{"compound": "tungsten disulphide", "system": "atomically thin sheet", "method": "HSE06+SOC", "ionization potential [eV]": 5.89}
{"compound": "Bi3SbTe6", "system": "atomically thin sheet, +1.6% biaxial strain in its plane", "method": "DFT (PBEsol)", "ionization potential [eV]": 5.33}
{"compound": "SnPt3Se8", "system": "atomically thin sheet", "method": "HSE06 hybrid DFT", "ionization potential [eV]": 6.20}
{"compound": "Sn2ZnO3", "system": "atomically thin sheet", "method": "HSE03", "ionization potential [eV]": 5.63}
{"compound": "Sb2Te3", "system": "sheet", "method": "DFT (PBEsol)", "ionization potential [eV]": 4.96}
{"compound": "AlN", "system": "sheet", "method": "revPBE+D3(BJ)", "ionization potential [eV]": 5.25}
{"compound": "gallium(II) telluride", "system": "atomically thin sheet, +0.75% biaxial strain in its plane", "method": "r2SCAN meta-GGA", "ionization potential [eV]": 5.48}
{"compound": "WSSe", "system": "atomically thin sheet, +1% biaxial strain in its plane", "method": "SCAN", "remark": "doubtful", "ionization potential [eV]": 5.99}
{"compound": "arsenic(III) telluride", "system": "atomically thin sheet, +0.8% biaxial strain in its plane", "method": "r2SCAN+D3(BJ)", "ionization potential [eV]": 4.89}
{"compound": "ordered MoSe0.5S1.5", "system": "atomically thin sheet, +1.6% uniaxial strain along a shortest lattice vector", "method": "PW91", "ionization potential [eV]": 5.79}
{"compound": "GeSb2Se2Te2", "system": "sheet, -0.75% uniaxial strain along a shortest lattice vector", "method": "r2SCAN+SOC", "remark": "doubtful", "ionization potential [eV]": 5.96}
{"compound": "zirconium nitride chloride", "system": "atomically thin sheet, +1.5% uniaxial strain in its plane, at right angles to a shortest lattice vector, other dimensions held", "method": "DFT (PBEsol)", "ionization potential [eV]": 6.70}